Calculated properties

Hf2Sn (P6_3/mmc, no. 194), (0001) surface plane; r2SCAN+rVV10; E_surf: 1.91 J/m^2
ordered ZnTe0.2Se0.8 (I-4m2, no. 119); G₀W₀@r2SCAN; n-type Fermi surface complexity factor N_v*K* from G0W0: 0.9; G₀W₀ conduction-band effective mass in the light-mass direction: 0.14 m_0; largest principal electron effective mass (G₀W₀): 0.14 m_0; assured electron complexity factor (G0W0): 0.9; assured electron density-of-states effective mass (G0W0): 0.14 m_0
AgCuZnSiTe4 (I-4, no. 82), carriers: holes, per-atom: 0.1; r²SCAN; SC transition temperature (r2SCAN, hole-doped, 0.1 h⁺/atom): 0.6 K; superconducting critical temperature T_c at a hole doping of 0.1 per atom (anisotropic theory, r2SCAN): 0.7 K; electron-phonon coupling strength calculated with r2SCAN at a hole concentration of 0.1 per atom: 0.44; ω_log (r2SCAN, 0.1 holes/atom): 9.3 meV
AgZn2InSe4 (I-42m); DD-RSH-CAM with spin-orbit coupling; computed electronic band gap: 1.86 eV
Nb2AuAl3 (P6_3/mmc, no. 194); rev-vdW-DF2; formation energy: -0.45 eV/atom
SrLa2Te4 (I-42d, no. 122); strained cells' levels (r2SCAN, without spin-orbit coupling); deformation potential Ξ of the conduction band: 1.9 eV
Ac4As3S (Cmmm, no. 65); r²SCAN; formation energy: -1.95 eV/atom
Mg2CdZn2Se5 (Imm2, no. 44), (152) surface plane; r²SCAN; E_surf: 0.45 J/m^2